Computed values

V3W2Mo3 (Immm) by PBEsol → Debye temperature (elastic) 409.1 K
Mg$_4$Ba$_4$Si$_3$Ge (Pm) by r2SCAN → Debye temperature (elastic) 258.9 K
In$_2$PdZr (Cmcm) by PBEsol → Debye temperature (elastic) 244.2 K
Nb$_2$SnBaO$_8$ (C2/m) by PBEsol → Debye temperature (elastic) 290.9 K
Co$_2$Fe$_3$Si$_3$ (Cmmm) by PET-OMat-S (machine-learned potential) → Debye temperature (elastic) 485.8 K
PdTa$_5$ (P$\bar{1}$) by PBEsol → Debye temperature (elastic) 269.7 K
Sn$_4$RhLa$_2$ (Amm2) by PBEsol → Debye temperature (elastic) 234.3 K
H$_4$Hg$_2$N$_2$BrCl (Pmm2) by LDA → Debye temperature (elastic) 190.8 K
Ti2Ir2SiGe (P-6m2) by PBEsol → Debye temperature (elastic) 389.0 K
Pt3ZnSb2 (Cmcm) by PBEsol → Debye temperature (elastic) 220.0 K
Ga$_2$Zn$_2$Hf (Cmcm) by PBEsol → Debye temperature (elastic) 360.0 K
ScNiPt4 (Cmmm) by MACE-MPA-0 (machine-learned potential) → Debye temperature (elastic) 258.2 K
Zn$_2$BeMgO$_4$ (I$\bar{4}$2m) by PBEsol → Debye temperature (elastic) 545.1 K
AuPt$_3$ (Pm$\bar{3}$m) by r2SCAN → Debye temperature (elastic) 218.5 K
V$_2$CdCaO$_7$ (C2) by HSE06 → Debye temperature (elastic) 392.8 K
ZnBeTe$_2$ (Pmc2$_1$) by PBEsol → Debye temperature (elastic) 267.5 K
Al$_5$CrV$_3$ (Imm2) by PET-OMat-S (machine-learned potential) → Debye temperature (elastic) 456.7 K
Cu$_3$YP$_2$ (C2/m) by PBEsol → Debye temperature (elastic) 336.3 K
PtRu$_6$ (C2/m) by PBEsol → Debye temperature (elastic) 531.0 K
Sc$_5$AsSe$_4$ (Immm) by PBEsol → Debye temperature (elastic) 372.2 K
LaGaAl2O6 (P-1) by MACE-MPA-0+D3(BJ) (machine-learned potential) → Debye temperature (elastic) 514.4 K
Ga$_2$AuPt (Pmc2$_1$) by PBEsol → Debye temperature (elastic) 234.4 K
SrBaGe$_2$N$_4$ (I$\bar{4}$) by PBEsol → Debye temperature (elastic) 397.2 K
WTa$_5$C$_6$ (C2/m) by PBEsol → Debye temperature (elastic) 591.3 K